First-principles data

low-density non-crystalline InGaZnO4 (mass density 5.24 g/cm³), O atom (bonded to 2 In, 1 Ga and 1 Zn at 1.88 to 2.29 Å), pristine structure from quench run 2 by LAK on r2SCAN geometries (remark: such values missed their lab check; a learned potential made the glass; the sign means little, as η is near 1) → electric quadrupole coupling constant C_Q of the O-17 nucleus -2.69 MHz